Calculated properties

[RPBE//rev-vdW-DF2] reaction CH3OH* → CH3* + OH* on Rh(111) precovered with 1.3 hfac per nm², 1.57 nm² cell, hfac: hexafluoroacetylacetonate (remark: not checked against measurements): reaction energy (each species adsorbed separately) = 0.34 eV